Simulation summary

ordered Hf0.5Ti0.5GeO4 (Pmmm) by DFT (LDA) -> theoretical largest eigenvalue gap in the neighborhood of the Fermi level 1.260 eV, theoretical energy separation between the highest filled and lowest empty states 1.260 eV
LaRh2Si2 (I4/mmm), (100) facet, t_film = 8.2 Å by N12 (remark: doubtful: it includes the strain energy of another functional's geometry) -> E_surf 1.95 J/m^2
MgNi2 (Fd-3m), Mn(Ni), 1 out of 16 by hybrid DFT (HSE06) (remark: doubtful: the cell isn't fully relaxed) -> mean density of states in a window of roughly ±0.4 eV centred on EF 0.280 states/eV per atom, spin polarization near the Fermi level 2.12 %, net spin magnetic moment per cell 12.91 Bohr magnetons, maximum spin magnetic moment on a single atom 3.904 Bohr magnetons
TiNiCu4Al2 (Pmmm), neutral Ni(Al) (next to 2 Al, 8 Cu and 2 Ti), pure-element reservoirs, 32-atom supercell by SevenNet-0 (machine-learned potential) (remark: doubtful: it relaxed to a cell whose proportions differ from the given one's by over 8%) -> formation energy -0.26 eV
kesterite-type Cu₂ZnGeTe₄, B-on-Zn substitution, substitution level 1/5 by DFT (r2SCAN) -> substitution energy 2.65 eV
Ti6In2N (P-3m1), (10-10) surface, 15.3 Å film by r²SCAN+D3(BJ)-ATM -> electron work function 4.24 eV
D022 tantalum trialuminide, Sb(Al) (site 1 of 2), 1 out of 27 by DFT (r2SCAN) -> unit-cell parameter a 3.855 Å, lattice parameter c 8.543 Å, average distance from the impurity site to the 12 nearest atoms 2.875 Å, per-atom volume change ΔV/V0 1.482 %
CdC4N2H4Cl2 (C2/m), (100) facet, t_film = 11.5 Å by hybrid DFT (HSE06) -> E_surf 0.05 J/m^2
Ag4Al3 (R3m), (11-20) facet, t_film = 7.3 Å by DFT-PBEsol -> E_surf 1.11 J/m^2
NaRhS2 (P-3m1), (11-20) facet, t_film = 7.2 Å by DFT (LDA) -> theoretical minimum direct band gap 0.277 eV
Ba2PI (R-3m) by DFT-PBEsol -> theoretical minimum direct band gap 1.127 eV
GeTe (R-3m), sheet, 2 layers by r²SCAN+rVV10 -> energy of cleavage 0.29 J/m^2